When a Co atom (bonded to 3 C and N, and to 3 Cu of the surface) of intact adsorbed Co(CO)3(NO) on bare Cu(111) slab (coverage 1.14 per nm²) is calculated with r²SCAN ΔSCF on r²SCAN+rVV10 geometries (remark: not checked against measurements; less sure for a transition metal in a compound), the ΔBE(Co 2p3/2) vs. Co bonded to N and 3 C in Co(CO)₃(NO)(g) (adsorbate-free surface work function added) is -3.31 eV, the initial-state part of the Co 2p3/2 shift (relative to Co bonded to N and 3 C in gaseous Co(CO)3(NO), after adding the adsorbate-free surface's work function) is -0.49 eV and the final-state (screening) part of the Co 2p3/2 shift (relative to Co bonded to N and 3 C in gaseous Co(CO)3(NO), after adding the adsorbate-free surface's work function) is -2.82 eV.

When a surface Co atom (bonded to 9 Co, and to N of the adsorbate; 0.3 Å above the adsorbate-free surface's top heavy atom) beside intact adsorbed NMe3 on bare Co(0001) (coverage 1.19 per nm²) is calculated with RPBE ΔSCF on r²SCAN+rVV10 geometries (remark: its lab check passed, but had no case like this; about the mean of a spin-split line), the XPS chemical shift of Co 2p3/2 from the substrate component is -0.16 eV.